When RhCoHgAl [F$\bar{4}$3m, cubic] (lattice fixed to that of RhCoZnAl) is calculated with MACE-MPA-0 (machine-learned potential), the arithmetic mean of the Voigt and Reuss shear moduli is 56.90 GPa, the aggregate Young's modulus Y (VRH) is 162.1 GPa, the c$_{11}$ is 381.4 GPa, the c$_{12}$ is 343.7 GPa, the c$_{44}$ is 114.2 GPa and the Poisson's ratio (Hill) is 0.424.